Computed values

CaHf4Pd5 (P4/mmm, #123) was studied in r²SCAN, where its field gradient Vzz (Ca) equals -2.96 ×10²¹ V/m², its field gradient's asymmetry (Ca) equals 0.00, its quadrupole coupling size (Ca) equals 2.92 MHz and its highest NQR line (Ca) equals 0.626 MHz. Mg5TaPt6 (Cmmm) was studied in r²SCAN, where its absorption of a small sphere in water (400 to 700 nm) equals 17 μm²/μm³ and its absorption of a small sphere in water (700 to 1350 nm) equals 5.1 μm²/μm³. TlTbS2 (R-3m, #166) was studied in r²SCAN+rVV10, where its mean electron effective mass equals 1.00 m_e. CsYZnCl6 (P312) was studied in r²SCAN+rVV10, where its field gradient Vzz (Zn) equals -0.48 ×10²¹ V/m², its field gradient's asymmetry (Zn) equals 0.00, its quadrupole coupling size (Zn) equals 1.41 MHz, its highest NQR line (Zn) equals 0.423 MHz, its field gradient Vzz (Cl) equals -5.60 ×10²¹ V/m² and its field gradient's asymmetry (Cl) equals 0.96.